Simulation summary

r2SCAN meta-GGA run on non-crystalline InGaZnO4, In atom (bonded to 5 O; 3.49 Å from the defect) at interstitial H (charge +1; as a hydroxyl; nearest metals Ga at 2.3 Å, In at 2.7 Å, In at 2.8 Å, Ga at 2.8 Å and In at 3.0 Å) (remark: such values missed their lab check, which had only other elements; a learned potential made the glass) finished: ¹¹⁵In nuclear quadrupole coupling constant (C_Q) = -263 MHz, quadrupolar asymmetry parameter ηQ = 0.61